Computed values

compound & symmetry & experiment & method & enthalpy of formation [eV per atom] \\
\hline
Ta$_{2}$AlC MAX phase & - & - & r²SCANh & -0.63 \\
KB$_{6}$ & Pm$\bar{3}$m, No. 221 & - & HSEsol & 0.02 \\
spinel MnCr$_{2}$S$_{4}$ & - & - & RPBE & -0.71 \\
Sr$_{2}$Bi$_{2}$O$_{5}$ & Pnma, No. 62 & - & DFT (r2SCAN) & -2.12 \\
Ca$_{12}$Al$_{14}$O$_{33}$ & I$\bar{4}$, No. 82 & Ca12Al14O33 (I-43d): formation enthalpy -4617 kcal/mol (298 K) & HSE06+D3 & -3.19 \\
BiCdO2Cl & P21/m & - & vdW-DF-cx & -1.29 \\
Ru2VGe & Fm-3m & - & SCAN & -0.50 \\
Bi$_{6}$Cu$_{3}$S$_{10}$I & Pnma, No. 62 & - & r²SCANh & -0.39 \\